DFT results

gallium vacancy near the interface of Al2O3 with the (110) surface of In0.5Ga0.5As, 1.0 Å into the In0.5Ga0.5As from interface 1, the upper (110) face of In0.5Ga0.5As against Al2O3, at a site bonded to 3 As + 1 O by DFT (r2SCAN) (remark: one site in one model; one charge is only metastable; includes a wider rearrangement of the stack; the carrier is trapped on other atoms nearby; not converged with the cell's size; the same calculation in HSE06 missed its lab check) => Et − Ev (-1/-2), In0.5Ga0.5As 0.86 eV